DFT results

G0W0 from r²SCAN predicts that Ba3Sr(O2)4 (space group Cmmm) has a calculated G₀W₀ quasiparticle band gap of 4.94 eV.

G0W0 from r²SCAN gives K2Mo3S13 (space group P31m) a calculated G₀W₀ quasiparticle band gap of 2.78 eV.